Relaxed structures from a DFT study of interstitial O at the (101) twin boundary in MnP-type NiSi

They can include metastable forms and reference structures, such as a clean host or a free molecule. Learned potentials proposed many of the starting structures, and made any amorphous part.

A periodic cell (Ni112OSi112), relaxed in r2SCAN with the first 40 atoms held:
225
Lattice="6.6893 7.5588 0 -6.6893 7.5588 0 0 0 26.6576" pbc="T T T"
Si -4.18 5.128 0.208
Si 2.509 5.129 0.208
Si -0.836 4.463 0.3
Ni -2.244 6.385 0.345
Ni 0.572 6.385 0.345
Ni 4.445 6.385 0.345
Si -0.836 12.023 0.3
Ni 0.572 13.943 0.345
Ni -2.636 4.137 1.7
Ni 0.964 4.137 1.699
Ni -2.636 11.696 1.7
Ni 0.964 11.696 1.699
Si 0.841 1.821 1.822
Ni -4.182 7.773 1.778
Ni 2.507 7.773 1.778
Si -2.514 9.378 1.822
Si 0.841 9.38 1.822
Si 4.175 9.378 1.822
Ni -0.835 7.816 1.908
Ni 5.854 7.816 1.908
Ni -0.835 4.036 24.75
Ni -0.835 11.595 24.75
Si -2.514 5.599 24.836
Si 0.841 5.6 24.835
Si 4.175 5.599 24.836
Si 0.841 13.159 24.835
Ni 2.507 3.994 24.88
Ni 2.507 11.553 24.88
Ni -5.725 7.917 24.958
Ni -2.636 7.916 24.958
Ni 0.964 7.916 24.958
Ni 4.053 7.916 24.958
Ni -2.244 2.605 26.313
Ni 0.572 2.605 26.313
Ni -2.244 10.165 26.313
Ni 0.572 10.164 26.313
Si -0.836 8.243 26.357
Si 5.853 8.243 26.357
Si -4.18 8.908 26.449
Si 2.509 8.908 26.449
Si -2.507 6.308 2.577
Si 0.832 6.305 2.582
Si 4.182 6.306 2.582
Si 0.831 13.864 2.581
Si -0.839 4.376 3.179
Si -0.837 11.932 3.19
Si 2.507 4.411 3.311
Si 2.509 11.972 3.303
Si -4.179 8.874 3.816
Si 2.507 8.863 3.826
Si -0.837 1.304 3.882
Si -0.843 8.875 3.872
Ni -2.506 2.871 4.013
Ni 0.825 2.875 4.007
Ni -2.507 10.438 4.022
Ni 0.833 10.433 4.007
Ni -4.181 6.621 4.121
Ni -0.841 6.586 4.127
Ni 2.505 6.614 4.132
Ni -0.836 14.137 4.137
Ni -5.829 8.229 5.446
Ni -2.517 8.243 5.446
Ni 0.823 8.228 5.446
Ni 4.176 8.212 5.449
Ni -0.849 4.376 5.477
Ni 2.5 4.393 5.538
Ni -0.827 11.948 5.497
Ni 2.522 11.934 5.523
Si -2.508 5.974 5.661
Si 0.819 5.966 5.676
Si 4.183 5.953 5.682
Si 0.849 13.524 5.678
Si -2.507 2.855 6.274
Si 0.804 2.873 6.26
Si 0.859 10.43 6.261
Si -2.509 10.456 6.296
Si -4.171 8.534 7.028
Si -0.851 8.529 7.021
Si 2.494 8.492 7.005
Si 5.866 8.486 7.002
Si -4.16 5.403 7.618
Si -0.863 5.395 7.602
Si -0.825 13.001 7.639
Si 2.489 5.45 7.652
Ni -0.851 3.13 7.849
Ni 2.442 3.191 7.832
Ni -5.813 7.006 7.799
Ni -2.51 7.009 7.77
Ni 0.785 7.007 7.799
Ni 4.179 6.992 7.785
Ni -0.778 10.747 7.825
Ni 2.519 10.692 7.853
Ni 0.782 4.777 9.149
Ni 0.882 12.335 9.149
Ni -2.507 4.726 9.173
Ni 4.178 4.804 9.236
Si -2.511 10.142 9.19
Ni -0.81 0.926 9.261
Ni -0.906 8.55 9.322
Ni 2.478 8.486 9.261
Ni -4.117 8.55 9.322
Si 0.842 2.489 9.424
Si 0.823 10.048 9.422
Si 4.179 10.018 9.463
Si -2.511 6.91 9.995
Si 4.179 7.077 10.023
Si -5.773 6.997 10.081
Si 0.748 7.001 10.08
Si -4.185 5.029 10.747
Si -0.836 5.032 10.749
Si 2.343 5.049 10.746
Si -0.681 12.607 10.744
Ni 0.865 3.497 11.409
Ni 0.798 11.056 11.408
Si -0.824 1.995 11.479
Ni -2.51 3.567 11.469
Si 2.488 9.556 11.479
Ni -4.015 7.192 11.625
Ni -1.01 7.194 11.626
Ni 2.446 7.3 11.567
Ni 5.91 7.299 11.569
Si -4.129 9.475 11.596
Si -0.899 9.477 11.593
Ni 4.176 5.591 11.779
O -2.515 10.131 12.045
Ni -0.623 4.903 12.994
Ni 2.291 12.461 12.993
Ni 2.091 4.925 13.062
Si -5.805 6.859 13.059
Si 0.782 6.861 13.056
Si 4.177 7.392 13.096
Ni -0.429 12.484 13.061
Si -2.512 6.353 13.18
Si -2.513 11.441 13.279
Si 4.178 10.369 13.547
Si 0.888 3.012 13.623
Si 0.78 10.576 13.623
Ni -0.68 1.185 13.69
Ni -4.523 8.635 13.693
Ni -0.498 8.638 13.691
Ni 2.346 8.746 13.689
Ni 2.697 3.434 15.022
Ni -1.03 10.994 15.02
Ni -0.889 3.415 15.066
Ni 2.556 10.974 15.068
Si -4.196 5.729 15.167
Si -0.829 5.729 15.168
Si 2.545 5.734 15.225
Ni -2.511 7.315 15.192
Si -0.881 13.295 15.225
Ni -5.888 7.285 15.272
Ni 0.865 7.285 15.27
Ni 4.176 7.34 15.276
Si -4.168 8.818 15.885
Si -0.851 8.819 15.882
Si -0.815 1.276 15.961
Si 2.482 8.837 15.961
Si 0.887 3.184 16.549
Si 0.778 10.745 16.549
Si -2.51 3.169 16.632
Si -2.509 10.69 16.675
Si -2.51 6.224 17.196
Si 0.845 6.245 17.238
Si 0.823 13.804 17.239
Si 4.179 6.238 17.268
Ni -0.815 4.675 17.371
Ni 2.509 4.673 17.404
Ni -0.84 12.232 17.405
Ni 2.485 12.234 17.371
Ni 0.865 0.982 17.488
Ni -2.507 8.491 17.485
Ni 0.801 8.541 17.487
Ni 4.18 8.521 17.497
Ni -4.178 6.891 18.802
Ni -0.843 6.888 18.806
Ni 2.496 6.907 18.821
Ni 5.859 6.904 18.826
Ni -2.511 3.184 18.873
Ni 0.847 3.187 18.856
Ni -2.51 10.746 18.898
Ni 0.816 10.746 18.856
Si -0.826 1.607 19.029
Si -4.174 9.158 19.03
Si -0.849 9.15 19.045
Si 2.491 9.173 19.017
Si -0.834 4.684 19.639
Si 2.504 12.249 19.635
Si 2.506 4.701 19.662
Si -0.836 12.254 19.666
Si -5.848 6.624 20.378
Si -2.507 6.617 20.371
Si 0.822 6.624 20.379
Si 4.181 6.63 20.379
Si 0.839 2.16 20.978
Si -2.509 9.717 20.996
Si 0.83 9.72 20.978
Si 4.182 9.713 20.981
Ni -4.177 8.129 21.129
Ni 2.503 8.138 21.126
Ni -2.515 4.418 21.208
Ni 0.836 4.422 21.216
Ni -0.84 8.131 21.172
Ni 5.857 8.139 21.167
Ni -2.515 11.985 21.226
Ni 0.846 11.981 21.215
Ni -0.837 2.787 22.523
Ni -0.837 10.349 22.528
Ni -4.184 10.386 22.533
Ni 2.506 10.382 22.528
Ni -5.855 6.64 22.642
Ni -2.506 6.638 22.638
Ni 0.825 6.64 22.642
Ni 4.183 6.642 22.643
Si -4.179 5.075 22.833
Si -0.841 5.075 22.776
Si 2.504 5.08 22.836
Si -0.835 12.639 22.78
Si 2.506 8.18 23.348
Si -4.181 8.181 23.351
Si -0.838 8.145 23.474
Si 5.854 8.144 23.47
Si 0.831 2.522 24.076
Si -2.507 10.082 24.077
Si 0.832 10.08 24.076
Si 4.183 10.081 24.075

A slab (Ni112OSi112), relaxed in r2SCAN with the first 40 atoms held:
225
Lattice="6.6893 7.5588 0 -6.6893 7.5588 0 0 0 38.27" pbc="T T F"
Ni -0.835 4.032 16.086
Ni -0.835 11.591 16.086
Ni 2.51 3.987 16.232
Si -2.513 5.596 16.167
Si 0.843 5.596 16.166
Si 4.176 5.596 16.167
Ni 2.51 11.546 16.232
Si 0.843 13.155 16.166
Ni -5.717 7.916 16.297
Ni -2.641 7.917 16.297
Ni 0.972 7.916 16.297
Ni 4.048 7.916 16.297
Ni -2.233 2.606 17.647
Ni 0.563 2.605 17.648
Ni -2.233 10.165 17.647
Ni 0.563 10.163 17.648
Si -0.835 8.24 17.679
Si 5.854 8.24 17.679
Si -4.179 8.942 17.774
Si 2.51 8.942 17.774
Si -4.178 5.164 18.203
Si 2.511 5.164 18.203
Si -0.835 4.461 18.295
Ni -2.232 6.383 18.331
Ni 0.562 6.382 18.329
Ni 4.457 6.383 18.331
Si -0.835 12.02 18.295
Ni 0.562 13.941 18.329
Ni -2.638 4.144 19.686
Ni 0.971 4.143 19.681
Ni -2.638 11.704 19.686
Ni 0.971 11.702 19.681
Si 0.845 1.825 19.814
Ni -4.18 7.777 19.752
Ni 2.509 7.777 19.752
Si -2.514 9.383 19.81
Si 0.845 9.383 19.814
Si 4.175 9.383 19.81
Ni -0.833 7.823 19.89
Ni 5.856 7.823 19.89
Ni -0.836 3.483 6.493
Ni 2.509 3.48 6.497
Si -4.181 5.72 6.548
Si 2.511 5.721 6.549
Ni -5.85 7.279 6.548
Ni -2.513 7.28 6.549
Ni 0.842 7.279 6.548
Ni 4.18 7.279 6.549
Ni -0.836 11.04 6.493
Ni 2.509 11.039 6.496
Si -0.836 5.726 6.551
Si -0.835 13.282 6.55
Si -0.835 1.274 7.085
Si -4.182 8.832 7.094
Si -0.836 8.831 7.086
Si 2.51 8.832 7.094
Si -2.506 3.148 7.88
Si 0.835 3.147 7.88
Si -2.506 10.706 7.88
Si 0.835 10.706 7.88
Si -2.507 6.268 8.539
Si 0.837 6.268 8.538
Si 4.184 6.268 8.539
Si 0.836 13.827 8.539
Ni -0.835 4.717 8.748
Ni 2.51 4.717 8.748
Ni -0.835 12.274 8.749
Ni 2.509 12.275 8.748
Ni 0.831 0.974 8.788
Ni -2.503 8.533 8.788
Ni 0.832 8.533 8.788
Ni 4.188 8.533 8.788
Ni -4.18 6.922 10.15
Ni 2.51 6.922 10.15
Ni -2.508 3.211 10.178
Ni 0.835 3.211 10.178
Ni -0.835 6.919 10.156
Ni 5.854 6.919 10.156
Ni -2.508 10.769 10.178
Ni 0.836 10.769 10.178
Si -0.837 1.619 10.32
Si -4.182 9.183 10.303
Si -0.837 9.177 10.319
Si 2.509 9.183 10.303
Si -0.834 4.714 10.988
Si 2.511 4.719 10.983
Si -0.834 12.272 10.988
Si 2.511 12.278 10.983
Si -5.854 6.637 11.705
Si -2.505 6.638 11.704
Si 0.835 6.638 11.704
Si 4.184 6.638 11.705
Si 0.837 2.176 12.283
Si -2.505 9.734 12.283
Si 0.837 9.735 12.283
Si 4.184 9.734 12.283
Ni -4.18 8.157 12.445
Ni 2.51 8.157 12.445
Ni -0.834 8.155 12.487
Ni 5.856 8.155 12.488
Ni -2.512 4.43 12.55
Ni 0.845 4.431 12.551
Ni -2.512 11.989 12.55
Ni 0.845 11.99 12.551
Ni -0.836 2.787 13.848
Ni -0.836 10.346 13.848
Ni -4.18 10.383 13.854
Ni 2.509 10.383 13.854
Ni -5.858 6.643 13.975
Ni -2.504 6.643 13.975
Ni 0.832 6.643 13.975
Ni 4.186 6.643 13.975
Si -0.836 5.077 14.112
Si -0.836 12.636 14.112
Si -4.18 5.074 14.173
Si 2.51 5.074 14.173
Si -4.18 8.181 14.673
Si 2.51 8.181 14.673
Si -0.835 8.145 14.798
Si 5.854 8.145 14.798
Si 0.834 2.522 15.405
Si -2.506 10.081 15.405
Si 0.834 10.081 15.405
Si 4.183 10.08 15.405
Si -2.505 6.311 20.574
Si 0.836 6.307 20.569
Si 4.185 6.31 20.572
Si 0.832 13.866 20.57
Si -0.834 4.373 21.18
Si -0.833 11.931 21.179
Si 2.508 4.409 21.302
Si 2.509 11.968 21.304
Si -4.185 8.863 21.808
Si 2.516 8.863 21.809
Si -0.842 1.306 21.867
Si -0.829 8.865 21.866
Ni -2.504 2.871 22.017
Ni 0.828 2.87 22.004
Ni -2.503 10.427 22.002
Ni 0.837 10.429 22.005
Ni -4.186 6.612 22.124
Ni -0.83 6.577 22.129
Ni 2.509 6.613 22.123
Ni -0.836 14.136 22.129
Ni -5.862 8.218 23.438
Ni -2.512 8.214 23.424
Ni 0.861 8.219 23.438
Ni -0.827 4.377 23.494
Ni 2.51 4.379 23.53
Ni 4.177 8.221 23.451
Ni -0.832 11.937 23.489
Ni 2.505 11.937 23.536
Si -2.504 5.947 23.665
Si 0.842 5.966 23.695
Si 4.185 5.957 23.677
Si 0.833 13.524 23.696
Si -2.505 2.866 24.29
Si 0.827 2.86 24.271
Si -2.506 10.417 24.263
Si 0.843 10.42 24.272
Si -0.831 0.941 25.026
Si -4.19 8.498 24.978
Si -0.823 8.492 24.974
Si 2.508 8.506 25.031
Si -0.825 5.404 25.641
Si 2.506 5.417 25.646
Si -0.833 12.969 25.633
Si -4.191 5.411 25.655
Ni -2.507 6.99 25.745
Ni 2.502 3.152 25.831
Ni -5.858 6.992 25.834
Ni 0.839 6.992 25.834
Ni 4.182 7 25.782
Ni -0.83 10.708 25.825
Ni -0.829 3.151 25.856
Ni 2.503 10.713 25.861
Ni -2.504 4.725 27.194
Ni 0.859 4.793 27.224
Ni 4.185 4.783 27.185
Ni -4.185 8.46 27.23
Ni -0.827 8.46 27.231
Ni 0.816 12.352 27.224
Ni -0.806 0.932 27.306
Ni 2.483 8.492 27.305
Si 0.854 2.513 27.421
Si -2.506 10.075 27.366
Si 0.822 10.072 27.421
Si 4.183 10.047 27.477
Si -2.506 6.912 27.958
Si 4.183 6.97 28.019
Si -5.832 6.992 28.197
Si 0.818 6.992 28.196
Si -4.18 5.02 28.779
Si -0.833 5.019 28.778
Si 2.519 5.099 28.819
Si -0.843 12.657 28.82
Si -4.057 9.528 29.246
Si -0.957 9.529 29.245
Si -0.79 2.011 29.408
Si 2.464 9.57 29.407
Ni 0.932 3.495 29.478
Ni 0.744 11.054 29.478
Ni -2.508 11.199 29.543
Ni -2.508 3.505 29.599
Ni -3.907 7.248 29.658
Ni -1.106 7.249 29.658
Ni 2.719 7.264 29.711
Ni 5.646 7.264 29.711
Ni -0.473 5.099 30.948
Si 4.182 5.743 30.891
Ni 2.148 12.658 30.948
Ni 2.03 5.14 31.04
Ni -0.355 12.699 31.041
Si -5.746 7.083 31.053
Si 0.732 7.084 31.054
Si 4.182 9.021 31.168
Ni -4.63 9.158 31.278
Ni -0.384 9.159 31.278
Si -2.507 5.922 31.362
Ni -0.331 1.366 31.495
Ni 2.006 8.927 31.495
Si -2.507 8.47 31.616
Si 0.664 3.354 31.804
Si 1.009 10.915 31.806
O -2.504 7.086 32.567

A slab (Ni112OSi112), relaxed in r2SCAN with the first 40 atoms held:
225
Lattice="6.6893 7.5588 0 -6.6893 7.5588 0 0 0 38.27" pbc="T T F"
Ni -0.835 4.032 16.086
Ni -0.835 11.591 16.086
Ni 2.51 3.987 16.232
Si -2.513 5.596 16.167
Si 0.843 5.596 16.166
Si 4.176 5.596 16.167
Ni 2.51 11.546 16.232
Si 0.843 13.155 16.166
Ni -5.717 7.916 16.297
Ni -2.641 7.917 16.297
Ni 0.972 7.916 16.297
Ni 4.048 7.916 16.297
Ni -2.233 2.606 17.647
Ni 0.563 2.605 17.648
Ni -2.233 10.165 17.647
Ni 0.563 10.163 17.648
Si -0.835 8.24 17.679
Si 5.854 8.24 17.679
Si -4.179 8.942 17.774
Si 2.51 8.942 17.774
Si -4.178 5.164 18.203
Si 2.511 5.164 18.203
Si -0.835 4.461 18.295
Ni -2.232 6.383 18.331
Ni 0.562 6.382 18.329
Ni 4.457 6.383 18.331
Si -0.835 12.02 18.295
Ni 0.562 13.941 18.329
Ni -2.638 4.144 19.686
Ni 0.971 4.143 19.681
Ni -2.638 11.704 19.686
Ni 0.971 11.702 19.681
Si 0.845 1.825 19.814
Ni -4.18 7.777 19.752
Ni 2.509 7.777 19.752
Si -2.514 9.383 19.81
Si 0.845 9.383 19.814
Si 4.175 9.383 19.81
Ni -0.833 7.823 19.89
Ni 5.856 7.823 19.89
Ni -0.836 3.483 6.493
Ni 2.509 3.48 6.496
Si -4.181 5.72 6.548
Si 2.511 5.721 6.548
Ni -5.85 7.279 6.548
Ni -2.513 7.28 6.549
Ni 0.842 7.279 6.548
Ni 4.18 7.279 6.548
Ni -0.836 11.039 6.493
Ni 2.509 11.039 6.496
Si -0.836 5.726 6.551
Si -0.835 13.282 6.55
Si -0.835 1.274 7.085
Si -4.182 8.832 7.094
Si -0.836 8.831 7.086
Si 2.51 8.832 7.094
Si -2.506 3.148 7.88
Si 0.835 3.147 7.88
Si -2.506 10.706 7.88
Si 0.835 10.706 7.88
Si -2.507 6.268 8.539
Si 0.837 6.268 8.538
Si 4.184 6.268 8.539
Si 0.836 13.827 8.538
Ni -0.835 4.717 8.748
Ni 2.51 4.717 8.748
Ni -0.835 12.274 8.749
Ni 2.509 12.275 8.748
Ni 0.831 0.974 8.788
Ni -2.503 8.533 8.788
Ni 0.832 8.533 8.788
Ni 4.188 8.533 8.788
Ni -4.181 6.922 10.15
Ni 2.51 6.922 10.15
Ni -2.508 3.211 10.178
Ni 0.835 3.211 10.178
Ni -0.835 6.919 10.156
Ni 5.854 6.919 10.156
Ni -2.508 10.769 10.178
Ni 0.836 10.769 10.178
Si -0.837 1.619 10.32
Si -4.182 9.183 10.303
Si -0.837 9.177 10.319
Si 2.509 9.183 10.303
Si -0.834 4.714 10.988
Si 2.511 4.719 10.983
Si -0.834 12.272 10.988
Si 2.511 12.278 10.983
Si -5.854 6.637 11.705
Si -2.505 6.638 11.704
Si 0.835 6.638 11.704
Si 4.184 6.638 11.705
Si 0.837 2.176 12.283
Si -2.505 9.734 12.283
Si 0.837 9.735 12.283
Si 4.184 9.734 12.283
Ni -4.18 8.157 12.445
Ni 2.51 8.157 12.445
Ni -0.834 8.155 12.487
Ni 5.856 8.155 12.488
Ni -2.512 4.43 12.55
Ni 0.845 4.431 12.551
Ni -2.512 11.989 12.55
Ni 0.845 11.99 12.551
Ni -0.836 2.787 13.848
Ni -0.836 10.346 13.848
Ni -4.18 10.383 13.854
Ni 2.509 10.383 13.854
Ni -5.858 6.643 13.975
Ni -2.504 6.643 13.975
Ni 0.832 6.643 13.975
Ni 4.186 6.643 13.975
Si -0.836 5.077 14.112
Si -0.836 12.636 14.112
Si -4.18 5.074 14.173
Si 2.51 5.074 14.173
Si -4.18 8.181 14.673
Si 2.51 8.181 14.673
Si -0.835 8.145 14.798
Si 5.854 8.145 14.798
Si 0.834 2.522 15.405
Si -2.506 10.081 15.405
Si 0.834 10.081 15.406
Si 4.183 10.08 15.405
Si -2.507 6.31 20.572
Si 0.834 6.307 20.57
Si 4.187 6.31 20.573
Si 0.834 13.864 20.567
Si -0.834 4.373 21.178
Si -0.833 11.927 21.18
Si 2.508 4.409 21.303
Si 2.508 11.963 21.304
Si -4.181 8.86 21.809
Si 2.513 8.863 21.81
Si -0.833 1.303 21.867
Si -0.839 8.865 21.867
Ni -2.5 2.868 22.012
Ni 0.832 2.87 22.006
Ni -2.507 10.427 22.012
Ni 0.833 10.426 22.007
Ni -4.187 6.609 22.123
Ni -0.835 6.578 22.127
Ni 2.508 6.614 22.121
Ni -0.829 14.132 22.129
Ni -5.845 8.215 23.442
Ni -2.52 8.215 23.438
Ni 0.844 8.22 23.435
Ni 4.186 8.214 23.438
Ni -0.829 4.377 23.49
Ni 2.505 4.377 23.532
Ni -0.829 11.927 23.492
Ni 2.507 11.927 23.534
Si -2.509 5.948 23.662
Si 4.187 5.947 23.662
Si 0.837 5.968 23.69
Si 0.838 13.518 23.696
Si -2.497 2.859 24.281
Si 0.835 2.861 24.272
Si -2.514 10.419 24.281
Si 0.835 10.414 24.28
Si -0.822 0.942 25.011
Si -4.19 8.507 25.015
Si -0.833 8.493 24.996
Si 2.509 8.498 25
Si -4.194 5.4 25.647
Si -0.827 5.409 25.629
Si 2.499 5.418 25.643
Si -0.823 12.952 25.634
Ni -2.523 6.993 25.748
Ni 4.197 6.993 25.748
Ni -0.821 3.15 25.847
Ni -5.854 6.985 25.831
Ni 0.834 6.997 25.83
Ni -0.839 10.699 25.841
Ni 2.512 10.702 25.846
Ni 2.493 3.154 25.853
Ni -2.502 4.757 27.168
Ni 0.837 4.788 27.223
Ni 4.181 4.756 27.168
Ni 0.838 12.319 27.229
Ni -0.801 0.917 27.288
Ni -4.211 8.477 27.288
Ni -0.862 8.484 27.256
Ni 2.538 8.483 27.255
Si 0.837 10.033 27.42
Si 0.837 2.507 27.461
Si -2.555 10.077 27.465
Si 4.231 10.077 27.463
Si -2.52 6.931 27.963
Si 4.198 6.931 27.963
Si -5.851 6.959 28.175
Si 0.837 7.014 28.168
Si -4.166 5.009 28.793
Si -0.842 5.079 28.771
Si 2.517 5.08 28.77
Si -0.848 12.568 28.792
Si -0.952 9.566 29.302
Si 2.627 9.565 29.299
Si -0.866 1.964 29.432
Si -4.15 9.523 29.434
Ni 0.837 3.511 29.491
Ni 0.838 10.98 29.493
Ni -2.456 3.614 29.605
Ni -1.047 7.265 29.623
Ni 2.722 7.264 29.622
Ni -2.561 11.172 29.605
Ni -3.952 7.209 29.666
Ni 5.629 7.211 29.665
Si -5.852 6.865 30.915
Ni -0.418 5.191 30.96
Ni 2.1 5.19 30.961
Si 0.84 7.165 31.046
Ni 2.128 12.549 30.989
Ni -0.451 12.551 30.988
Si -2.513 5.833 31.232
Si 4.192 5.834 31.241
Ni -0.374 9.104 31.325
Ni 2.051 9.107 31.322
Si -2.465 8.269 31.396
Si 4.142 8.267 31.396
Ni -0.359 1.202 31.469
Ni -4.653 8.757 31.473
Si 0.845 3.576 31.76
Si 0.836 10.923 31.899
O 0.837 2.216 32.65

A slab (Ni112OSi112), relaxed in r2SCAN with the first 40 atoms held:
225
Lattice="6.6893 7.5588 0 -6.6893 7.5588 0 0 0 38.27" pbc="T T F"
Ni -0.835 4.032 16.086
Ni -0.835 11.591 16.086
Ni 2.51 3.987 16.232
Si -2.513 5.596 16.167
Si 0.843 5.596 16.166
Si 4.176 5.596 16.167
Ni 2.51 11.546 16.232
Si 0.843 13.155 16.166
Ni -5.717 7.916 16.297
Ni -2.641 7.917 16.297
Ni 0.972 7.916 16.297
Ni 4.048 7.916 16.297
Ni -2.233 2.606 17.647
Ni 0.563 2.605 17.648
Ni -2.233 10.165 17.647
Ni 0.563 10.163 17.648
Si -0.835 8.24 17.679
Si 5.854 8.24 17.679
Si -4.179 8.942 17.774
Si 2.51 8.942 17.774
Si -4.178 5.164 18.203
Si 2.511 5.164 18.203
Si -0.835 4.461 18.295
Ni -2.232 6.383 18.331
Ni 0.562 6.382 18.329
Ni 4.457 6.383 18.331
Si -0.835 12.02 18.295
Ni 0.562 13.941 18.329
Ni -2.638 4.144 19.686
Ni 0.971 4.143 19.681
Ni -2.638 11.704 19.686
Ni 0.971 11.702 19.681
Si 0.845 1.825 19.814
Ni -4.18 7.777 19.752
Ni 2.509 7.777 19.752
Si -2.514 9.383 19.81
Si 0.845 9.383 19.814
Si 4.175 9.383 19.81
Ni -0.833 7.823 19.89
Ni 5.856 7.823 19.89
O -0.837 1.826 5.612
Ni 2.569 3.426 6.493
Ni -0.834 3.483 6.46
Si -4.056 5.618 6.502
Si 2.391 5.603 6.493
Ni 2.448 10.999 6.496
Ni -0.836 11.081 6.481
Si -0.847 13.363 6.519
Si -0.828 5.729 6.609
Ni -5.618 7.227 6.561
Ni -2.521 7.248 6.574
Ni 0.871 7.245 6.574
Ni 3.93 7.228 6.567
Si 5.847 8.483 6.954
Si -0.828 8.839 7.027
Si -4.11 8.839 7.167
Si 2.436 8.852 7.16
Si -2.546 3.216 7.876
Si 0.875 3.21 7.876
Si -2.467 10.698 7.899
Si 0.794 10.699 7.901
Si 0.843 13.826 8.548
Si -2.514 6.248 8.577
Si 0.85 6.247 8.578
Si 4.172 6.267 8.551
Ni 0.748 1.016 8.705
Ni -0.833 4.676 8.736
Ni 4.265 8.578 8.705
Ni -0.837 12.304 8.743
Ni 2.532 4.702 8.766
Ni -2.442 8.516 8.803
Ni 0.776 8.516 8.803
Ni 2.487 12.266 8.765
Ni -4.192 6.924 10.15
Ni 5.852 6.929 10.141
Ni -2.52 3.198 10.166
Ni 0.847 3.197 10.165
Ni -0.834 6.896 10.16
Ni 2.519 6.924 10.151
Ni -2.504 10.766 10.187
Ni 0.831 10.769 10.188
Si -0.838 1.632 10.336
Si -4.182 9.174 10.266
Si 2.509 9.175 10.269
Si -0.835 9.169 10.361
Si -0.834 4.699 10.987
Si 2.514 4.712 10.997
Si -0.835 12.28 10.983
Si 2.508 12.272 10.997
Si -5.859 6.639 11.706
Si -2.506 6.63 11.709
Si 0.836 6.628 11.71
Si 4.188 6.639 11.707
Si 0.842 2.174 12.276
Si -2.503 9.732 12.289
Si 0.835 9.734 12.289
Si 4.178 9.733 12.277
Ni -4.176 8.156 12.438
Ni 2.507 8.156 12.439
Ni -0.833 8.149 12.502
Ni 5.855 8.157 12.483
Ni -2.51 4.426 12.554
Ni 0.843 4.426 12.555
Ni -2.506 11.992 12.553
Ni 0.839 11.993 12.553
Ni -0.836 2.786 13.847
Ni -4.181 10.382 13.85
Ni 2.51 10.383 13.85
Ni -0.836 10.347 13.854
Ni -5.858 6.643 13.975
Ni -2.501 6.645 13.98
Ni 0.83 6.645 13.981
Ni 4.185 6.643 13.975
Si -0.836 5.076 14.112
Si -0.836 12.637 14.117
Si -4.179 5.076 14.173
Si 2.508 5.075 14.173
Si -4.181 8.18 14.67
Si 2.511 8.181 14.67
Si -0.835 8.149 14.807
Si 5.854 8.145 14.796
Si 0.834 2.521 15.405
Si -2.508 10.082 15.405
Si 0.836 10.083 15.406
Si 4.184 10.08 15.404
Si -2.505 6.311 20.572
Si 0.834 6.308 20.57
Si 4.184 6.311 20.572
Si 0.834 13.866 20.57
Si -0.834 4.372 21.178
Si -0.834 11.931 21.178
Si 2.508 4.409 21.302
Si 2.508 11.967 21.302
Si -4.18 8.863 21.809
Si 2.51 8.863 21.809
Si -0.835 1.306 21.867
Si -0.835 8.865 21.867
Ni -2.504 2.869 22.01
Ni 0.832 2.871 22.004
Ni -2.504 10.428 22.01
Ni 0.832 10.429 22.004
Ni -4.183 6.613 22.124
Ni -0.834 6.577 22.129
Ni 2.506 6.613 22.124
Ni -0.834 14.136 22.128
Ni -5.846 8.218 23.443
Ni -2.512 8.216 23.439
Ni 0.844 8.218 23.443
Ni 4.177 8.216 23.438
Ni -0.828 4.376 23.489
Ni 2.505 4.377 23.531
Ni -0.828 11.935 23.489
Ni 2.505 11.936 23.531
Si -2.505 5.95 23.669
Si 4.184 5.95 23.669
Si 0.837 5.965 23.692
Si 0.837 13.524 23.692
Si -2.506 2.86 24.275
Si 0.835 2.861 24.274
Si -2.506 10.419 24.275
Si 0.834 10.419 24.274
Si -0.828 0.938 25.005
Si -4.185 8.503 25.01
Si -0.828 8.497 25.005
Si 2.504 8.503 25.01
Si -4.188 5.413 25.646
Si -0.829 5.405 25.632
Si 2.501 5.413 25.646
Si -0.829 12.964 25.632
Ni -0.836 3.15 25.838
Ni 2.509 3.153 25.844
Ni -5.855 6.987 25.838
Ni -2.508 6.993 25.758
Ni 0.834 6.987 25.839
Ni 4.182 6.994 25.758
Ni -0.836 10.709 25.838
Ni 2.509 10.712 25.844
Ni -2.505 4.739 27.178
Ni 4.184 4.739 27.177
Ni 0.837 4.793 27.214
Ni 0.837 12.352 27.214
Ni -4.193 8.471 27.277
Ni -0.821 8.471 27.276
Ni 2.496 8.471 27.276
Ni 5.869 8.471 27.275
Si 0.837 2.507 27.406
Si -2.508 10.055 27.444
Si 0.837 10.066 27.406
Si 4.182 10.055 27.443
Si -2.506 6.922 27.981
Si 4.183 6.922 27.981
Si -5.852 6.979 28.199
Si 0.837 6.979 28.199
Si -4.161 5.037 28.79
Si -0.852 5.037 28.791
Si 2.528 5.037 28.79
Si -0.852 12.596 28.791
Si -0.847 1.981 29.341
Si -4.171 9.538 29.348
Si -0.847 9.54 29.342
Si 2.519 9.538 29.347
Ni 0.837 3.503 29.449
Ni 0.838 11.062 29.449
Ni -2.509 3.541 29.617
Ni -2.509 11.1 29.617
Ni -3.929 7.23 29.693
Ni -1.085 7.231 29.694
Ni 2.76 7.23 29.693
Ni 5.604 7.231 29.694
Ni -0.412 5.069 30.996
Ni 2.09 5.071 30.994
Si -2.506 5.745 30.986
Si 4.183 5.745 30.986
Ni -0.413 12.628 30.996
Ni 2.09 12.63 30.995
Si -5.852 7.018 31.051
Si 0.838 7.018 31.051
Si -2.504 8.927 31.166
Si 4.185 8.928 31.166
Ni -0.338 1.404 31.416
Ni -4.668 8.955 31.427
Ni -0.339 8.962 31.417
Ni 2.021 8.957 31.426
Si 0.846 3.3 31.797
Si 0.844 10.859 31.797
